First-principles data

* TiNi4Au intermetallic [F-43m, no. 216], neutral antisite Ni on the Ti sublattice, 24-atom simulation cell, with respect to the elemental phases: r2SCAN+rVV10 formation energy E_f 3.36 eV
* NaRa2O6At [Fm-3m, no. 225], neutral Cu at an interstitial site, periodic cell with 30 atoms: DFT (r2SCAN) theoretical largest spacing between adjacent energy levels near the Fermi level 2.608 eV, theoretical gap between the highest occupied and lowest unoccupied levels 0.000 eV
* Mg5In2Sn2 intermetallic [C2/m, no. 12], (001) facet, thickness t = 6.2 Å: r2SCAN+SOC (remark: doubtful: it includes the strain energy of another functional's geometry) surface energy σ 0.61 J m-2
* monoclinic aluminum orthoniobate [C2/m, no. 12], Cd dopant on a Nb site, doped with 16.7% cadmium: DFT-PBEsol total spin magnetic moment of the cell 1 μ_B, maximum local spin moment 0.915 μ_B